compound  functional  result  experiment
NASICON-type RbTi2(PO4)3  vdW-DF2  polycrystalline shear modulus G 55.7 GPa; Young's modulus of a randomly oriented polycrystal 143 GPa; aggregate Poisson's ratio 0.286; second-order elastic constant C11 159 GPa; second-order elastic constant C12 64.5 GPa; second-order elastic constant C13 92.5 GPa  -
hexagonal Ni2P  PBEsol  length of lattice vector a 5.802 Å; c-axis lattice parameter 3.321 Å  a = 5.864, c = 3.385 Å (hP9)